Crystal  Space group  Method  DOS within ~0.4 eV of E_F [states/eV per atom]
ZrNb5N6  #187  BLYP  0.259